DFT results

compound	system	functional	remark	result
antiparallel bilayer of CdI2-type CaCl2 on InSe in AbbA AcB stacking	site order bottom to top, uppercase = anion, coherently strained layers	optB86b-vdW	not checked against measurements; sensitive to the choice of valence shells	energy relative to AbbA BaC stacking 74.83 meV per unit cell; interlayer spacing between the facing atomic planes 3.748 Å
antiparallel bilayer of SnS2 on GaSe with its upper layer shifted 1/6 of the cell's long diagonal from AbbA AcB stacking	sites lettered from the bottom, anions in capitals, strained to a common lattice, AbbA BaC is at 1/3	r2SCAN+rVV10	not checked against measurements	energy relative to AbbA BaC stacking 45.49 meV per unit cell; interlayer spacing between the facing atomic planes 3.575 Å; electrostatic potential step (vacuum above minus below) -29.5 mV
an antiparallel bilayer of SnS2 on GaS in AbbA AcB stacking	sites lettered from the bottom, anions in capitals, strained to a common lattice	HSE06-D3(BJ) on r2SCAN+rVV10 geometries	not checked against measurements; sensitive to the layer spacing, which this method didn't relax	energy relative to AbbA BaC stacking 96.46 meV per unit cell
an antiparallel bilayer of HfSe2 on GaSe with its upper layer shifted 1/6 of the cell's long diagonal from AbbA AcB stacking	sites lettered from the bottom, anions in capitals, strained to a common lattice, AbbA BaC is at 1/3	r2SCAN+rVV10	not checked against measurements	energy relative to AbbA BaC stacking 36.96 meV per unit cell; interlayer spacing between the facing atomic planes 3.583 Å; electrostatic potential step (vacuum above minus below) -70.3 mV